{"formula": "VPO5", "case": "neutral V-on-P antisite in a sheet, 28-atom cell", "xc": "HSE12s", "theoretical largest E_g near the Fermi energy [eV]": 3.633, "theoretical occupied-unoccupied gap [eV]": 3.633}
{"formula": "CaLaCuTe3", "sg": "Cmcm, orthorhombic", "case": "mercury-for-copper substitution, 1/6 substitution", "xc": "r2SCAN+D4", "theoretical largest E_g near the Fermi energy [eV]": 0.997, "theoretical occupied-unoccupied gap [eV]": 0.000}